crystal & system & functional & remark & result \\
\hline
dissociation of C$_{6}$H$_{8}$O$_{7}$ into H⁺ and C$_{6}$H$_{7}$O$_{7}$⁻ in aqueous solution & ligand, in any protonation state: citrate & PBE0-D3(BJ)/SMD//B3LYP-D4 with no outer waters and a literature proton hydration energy & the same calculation in ωB97M-V/SMD missed its lab check; the method's mean absolute error on like measurements is 3.8 log units & acid ionization constant (pK_a) at 25 °C 5.4 \\
GaN (gallium nitride) & Ga antisite on the N site (Ga$_{N}$), total magnetization (μB): 2 for q = 0, 1 for q = -1 & HSE06 & such values missed their lab check & emission linewidth at 0 K for hole capture by the -1 charge state 0.37 eV \\
hexagonal boron nitride & missing B atom (v$_{B}$), at the measured lattice, charge -3, atom: N with 3 B at 1.42 to 1.66 Å, 1.9 Å from the defect & HSE06 ΔSCF on r²SCAN geometries & such values missed their lab check & E$_{B}$(N 1s) − E$_{B}$(N 1s, perfect crystal) -4.06 eV \\
the reaction Al(C2H5)2* → Al(C2H5)* + C2H5* on Al/Sc-terminated Al3Sc(111) & - & harmonic transition-state theory on r²SCAN+rVV10//rev-vdW-DF2 & the same calculation in rev-vdW-DF2 missed its lab check on barriers & log10 of the forward rate coefficient in s⁻¹ at 200 °C 4.6; log10 of the forward rate coefficient in s⁻¹ at 300 °C 5.9; log10 of the forward rate coefficient in s⁻¹ at 400 °C 6.8; log10 of the reverse rate coefficient in s⁻¹ per surface site at 300 °C, for unit coverages of the reacting species 5.4 \\
isolated neutral Pd–Pd atom pair & state: lowest found, ratio: interaction energy / unscreened nuclear repulsion energy & scalar-relativistic r²SCAN & not checked against measurements & Coulomb screening factor for atoms 0.8 Å apart 0.0150; Coulomb screening factor for atoms 0.9 Å apart 0.0101; Coulomb screening factor for atoms 1 Å apart 0.00696; Coulomb screening factor for atoms 1.1 Å apart 0.00489; Coulomb screening factor for atoms 1.2 Å apart 0.00341; Coulomb screening factor for atoms 1.3 Å apart 0.00236 \\
amorphous In-Ga-Zn oxide (In:Ga:Zn = 1:3:2) & O atom (neighbours Ga at 1.84 Å (which has 4 O), Ga at 1.88 Å (3 O), Zn at 2.00 Å (4 O); 2.92 Å from the defect) at an O vacancy (charge +1; the missing O was bonded to 2 Ga and 2 Zn; nearest metals Zn at 1.6 Å, Ga at 1.8 Å, Ga at 2.3 Å, Zn at 2.4 Å and Ga at 3.4 Å) & r2SCAN & not checked against measurements; a learned potential made the glass; this form is never the stable one in HSE06 & ¹⁷O isotropic hfcc -57.3 MHz; principal value of A(¹⁷O) with the smallest magnitude -46.7 MHz; oxygen-17 principal hyperfine parameter A of intermediate magnitude -47.0 MHz; principal ¹⁷O hyperfine coupling constant of largest magnitude -78.3 MHz \\
clean Ru(0001) & reaction C5HF6O2* + H2O → Hhfac + OH* at a full inhibitor layer of hexafluoroacetylacetone (enol) (bound by Hhfac → C5HO2F6* + ½ H2; 2.5 per nm²), cell footprint 1.57 nm², gas pressure set to 10 Pa & transition-state theory on r²SCAN+rVV10 & this method missed its lab check on layers' densities and losses; includes a rearrangement of the surface & Arrhenius activation energy E$_{a}$ with the adsorbed state as initial state, T = 250 °C 0.61 eV; log₁₀ of the Arrhenius prefactor for the surface reaction starting from the adsorbed state, in s⁻¹, at 250 °C 12.8; log10 of the rate constant from the adsorbed state in s⁻¹ at 250 °C 7.0 \\
amorphous SiO2 with 4.1 OH per nm², carrying the product of O-H* + Mo(C6H6)2 → O-Mo(C6H6)(C6H6·H)* & reaction Mo(C6H6)(C6H6·H)* + H2 → MoH(C6H6)* + C6H6·H2, cell footprint 1.45 nm², gas pressure set to 10 Pa & transition-state theory on rev-vdW-DF2//r²SCAN+rVV10 & not checked against measurements; a lower path may exist; one patch of a glass that a learned potential made; the precursor's own reaction is doubtful; the saddle covers only part of the step; the slab has a lower form & log10 of net reaction events per site per second at 150 °C, disregarding competing reactions -12.7; log10 of net reaction events per site per second at 250 °C, disregarding competing reactions -8.8; log10 of net reaction events per site per second at 350 °C, disregarding competing reactions -6.2; log10 of net reaction events per site per second at 450 °C, disregarding competing reactions -4.4 \\
gaseous NbBr3⁺ & cation of: niobium tribromide & ωB97M-V//ωB97X-D3(BJ) & - & ground-state multiplicity 2 \\
hafnon (hafnium silicate) & N–H defect pair (N$_{O}$–H$_{i}$), charge +1, spin 1/2, about C1 symmetry, nucleus: Hf with 7 O at 2.04 to 2.30 Å, 1 N at 2.23 Å and 1 H at 2.55 Å, 2.23 Å from the atom with the most spin & HSE06 & this charge is never the stable one; the isotropic part lacks core polarization & isotropic hyperfine coupling constant of ¹⁷⁷Hf -15.1 MHz; axial hyperfine constant b of hafnium-177 with A∥ = a + 2b -0.33 MHz \\
isolated neutral Co–Sr atom pair & for the lowest-energy unrestricted determinant found & scalar-relativistic MP2 & unlike r2SCAN's & N$_{α}$ − N$_{β}$ at R = 2.2 Å 3 \\
the gas-phase dissociation HfMe4 → HfMe3 + CH3 & - & ωB97M-V//ωB97X-D3(BJ) & not checked against measurements & bond dissociation energy (BDE) at 0 K 3.58 eV \\
fcc Al(111) with an ordered (1×1) H monolayer & primitive in-plane cell & r2SCAN & the layer's order was imposed & average Al-H bonding distance, added atoms to substrate atoms 1.91 Å \\
Si vacancy near the pseudomorphic Si$_{0.75}$Ge$_{0.25}$/Si(001) interface & Si side of interface 1, 4.8 Å in, site bound to 4 Si & r2SCAN & one site in one model; one charge is only metastable; the same calculation in HSE06 missed its lab check & ε(+2/+1) − E$_{VBM}$, Si$_{0.75}$Ge$_{0.25}$ -0.26 eV; ε(+1/0) − E$_{VBM}$, Si$_{0.75}$Ge$_{0.25}$ -0.17 eV \\
amorphous ternary oxide containing gallium and zinc in a mole ratio of 5 to 1 & O atom (bonded to 4 Ga; 3.57 Å from the defect) at an O vacancy (charge +2; the missing O was bonded to 2 Ga and 2 Zn; nearest metals Ga at 2.2 Å, Ga at 2.4 Å, Zn at 2.5 Å, Zn at 2.7 Å and Ga at 3.0 Å) & HSE06 on r²SCAN geometries & such values missed their lab check; a learned potential made the glass; includes a lasting rearrangement of the glass; the sign means little, as η is near 1 & oxygen-17 quadrupolar coupling C_Q 2.38 MHz \\
O vacancy in amorphous In–Ga–Zn–O with a cation ratio In:Ga:Zn of 1:1:4 & averaged across samples & r²SCAN + transition-state theory & a learned potential made the glass; not checked against measurements & activation energy for defect diffusion (charge +2, 100–400 °C) 1.39 eV \\